First-principles data

CdAsP (I212121); DFT (r2SCAN); dimensionless Fröhlich coupling strength for electrons: 0.462; electron polaron binding energy Ep: 7.7 meV; polaron effective mass m*p (electron): 0.29 m_0; mean LO phonon frequency ωLO: 17 meV
calcium zinc oxide (CaZnO2) (#62); DFT (r2SCAN); dimensionless Fröhlich coupling strength for electrons: 1.89; electron polaron binding energy Ep: 111 meV; polaron effective mass m*p (electron): 0.52 m_0; hole Fröhlich coupling constant: 4.19; Eb (hole polaron): 259 meV; mean LO phonon frequency ωLO: 57 meV
Na3Y(CO3)3 (#40); DFT (r2SCAN); dimensionless Fröhlich coupling strength for electrons: 3.81; electron polaron binding energy Ep: 224 meV; polaron effective mass m*p (electron): 1.9 m_0; hole Fröhlich coupling constant: 7.72; mean LO phonon frequency ωLO: 56 meV
yttrium niobium rhodium antimonide (YNbRh2Sb2) (#31); DFT (r2SCAN); dimensionless Fröhlich coupling strength for electrons: 0.361; electron polaron binding energy Ep: 9.9 meV; polaron effective mass m*p (electron): 0.85 m_0; hole Fröhlich coupling constant: 0.351; Eb (hole polaron): 9.5 meV; hole-polaron mass m_pol: 0.71 m_0
Bi12SiO20 (I23); DFT (r2SCAN); dimensionless Fröhlich coupling strength for electrons: 2.95; electron polaron binding energy Ep: 115 meV; polaron effective mass m*p (electron): 1.2 m_0; hole Fröhlich coupling constant: 6.57; mean LO phonon frequency ωLO: 37 meV
orthorhombic LaTaO4; DFT (r2SCAN); dimensionless Fröhlich coupling strength for electrons: 3.49; electron polaron binding energy Ep: 254 meV; polaron effective mass m*p (electron): 3.4 m_0; mean LO phonon frequency ωLO: 70 meV
AgSi2BO6 (C2/c); DFT (r2SCAN); dimensionless Fröhlich coupling strength for electrons: 2.53; electron polaron binding energy Ep: 172 meV; polaron effective mass m*p (electron): 1.0 m_0; hole Fröhlich coupling constant: 6.38; mean LO phonon frequency ωLO: 66 meV
strontium gallium nitride (Sr3Ga3N5) (#2); DFT (r2SCAN); dimensionless Fröhlich coupling strength for electrons: 0.957; electron polaron binding energy Ep: 51 meV; polaron effective mass m*p (electron): 0.27 m_0; hole Fröhlich coupling constant: 2.36; Eb (hole polaron): 127 meV; mean LO phonon frequency ωLO: 53 meV